[optB88-vdW//rev-vdW-DF2] reaction IrCp(CO)2* + H* → Ir(CO)2* + CpH* on Ir(111) (remark: the same calculation in rev-vdW-DF2 missed its lab check; the saddle is only one stage's, and another may be higher; a lower path, on which other bonds change too, may exist; DFT didn't follow the whole path): activation barrier from the separately adsorbed reactants = 1.19 eV
[optB88-vdW//rev-vdW-DF2] adsorbate reaction BF* + H* ⟶ HF* + B* on the (111) surface of rhodium (remark: the same calculation in rev-vdW-DF2 missed its lab check): activation barrier from the separately adsorbed reactants = 2.47 eV
[rev-vdW-DF2] the reaction Ru(EtCp)* + H* → Ru* + EtCpH* on Ru(10-15), EtCpH: 1-ethylcyclopentadiene (remark: this method missed its lab check; the saddle is only one stage's, and another may be higher; DFT didn't follow the whole path): activation barrier from the separately adsorbed reactants = 1.82 eV
[r2SCAN+rVV10//rev-vdW-DF2] reaction MoO(OH)* + H* → MoO* + H2O* on the Mo(110) surface (remark: the same calculation in rev-vdW-DF2 missed its lab check; the saddle is only one stage's, and another may be higher; DFT didn't follow the whole path): activation barrier from the separately adsorbed reactants = 1.96 eV
[rev-vdW-DF2] the reaction Ti(N(CH3)2)2(C2H5)Cl* + H* → Ti(N(CH3)2)2Cl* + C2H6* on Al-terminated Al3Ti(110) (remark: this method missed its lab check): activation barrier from the separately adsorbed reactants = 0.58 eV
[rev-vdW-DF2] reaction Ti(N(CH3)2)* + H* → Ti* + HN(CH3)2* on Al-terminated γ-TiAl(110) (remark: this method missed its lab check; the saddle is only one stage's, and another may be higher; DFT didn't follow the whole path): activation barrier from the separately adsorbed reactants = 1.40 eV
[r2SCAN+rVV10//rev-vdW-DF2] reaction CCHCHCHO* + O* → CCHCHCO* + OH* on the W(110) surface (remark: the same calculation in rev-vdW-DF2 missed its lab check): activation barrier from the separately adsorbed reactants = 1.70 eV
[rev-vdW-DF2] the reaction MoCl4* + Si* → MoCl3* + SiCl* on Si-terminated hexagonal MoSi2(10-11) (remark: this method missed its lab check; the surface itself rearranges): activation barrier from the separately adsorbed reactants = 0.35 eV
[rev-vdW-DF2] reaction Al(CH3)3Cl* + Cu* → Al(CH3)2Cl* + Cu(CH3)* on Cu(111) (remark: this method missed its lab check; the saddle is only one stage's, and another may be higher; DFT didn't follow the whole path): activation barrier from the separately adsorbed reactants = 0.01 eV
[RPBE//rev-vdW-DF2] reaction SiF* + H* → HF* + Si* on Si-terminated C49-TiSi2(021) (axes a < c < b): activation barrier from the separately adsorbed reactants = 2.19 eV
[rev-vdW-DF2] reaction of adsorbed RuO(OH) with adsorbed H to form adsorbed RuO and adsorbed H2O on the (110) surface of CsCl-structured RuSi terminated by both Ru and Si (remark: this method missed its lab check; the saddle is only one stage's, and another may be higher; the barrier may be too low, as DFT didn't follow the whole path; DFT didn't follow the whole path): activation barrier from the separately adsorbed reactants = 1.21 eV
[RPBE//rev-vdW-DF2] the reaction SiCH3* + H* → CH4* + Si* on Si-terminated ZrSi2(021) (axes c < a < b): activation barrier from the separately adsorbed reactants = 2.40 eV